DFT results

- YOF (R-3m), Zr migration by the interstitial mechanism, rhombohedral, charge +4: r²SCAN (remark: In r2SCAN the search met a form with two or more host atoms on other elements' sites, 3.4 eV under the path's top; The lowest form's or the saddle's largest moves, in the smaller cell and then in HSE06, add up to over 0.8 Å, so HSE06's value is less sure) (0 0 1) in-plane migration barrier 3.56 eV, upper limit on E$_{mig}$ for 3D diffusion 4.89 eV
- Mg2CdSe3 (Cc), Mg on Cd's site: DD-RSH-CAM (remark: further charges may be stable) charge-state transition level (2+/0) referenced to the VBM 0.21 eV, charge-state transition level (2+/0) under the CBM 3.46 eV
- ilmenite-type zinc metagermanate, Al at the Zn position: HSE06 charge-state transition level (1+/0) referenced to the VBM 4.40 eV, charge-state transition level (1+/0) under the CBM 0.02 eV
- CaLaPtCu (Amm2), (011) surface, ending in half a plane of La over Cu: r²SCAN WF 2.7 eV